DFT results

We ran r2SCAN+rVV10 on HfO₂ (amorphous, initially bare) after 2-for-1 substitution of Cl for O at 2.5 O sites per square nanometer (surface unit cell of 1.20 nm²) (remark: a rebuilt layer, which a real surface needn't reach; one patch of a glass that a learned potential made) and found that its Q_Bader (mean, before modification) of surface Hf that ends up bonded to 1 added Cl is 2.67 e, its q_Hf from Bader analysis, averaged over surface Hf with 1 bonded added Cl, after modification is 2.67 e, its initial mean bond distance to back-bonded O neighbors, intact bonds, for surface Hf that takes up 1 added Cl is 2.148 Å and its mean Hf–O back-bond length after modification, intact back bonds of surface Hf bonded to 1 added Cl is 2.137 Å. We ran LAK on orthorhombic Ca₂InN [Cmcm, orthorhombic] (after r2SCAN structural relaxation, unit cell with a < c < b) and found that its Sharvin conductance per unit area through the (111) plane is 0.291 ×10¹⁵ S/m².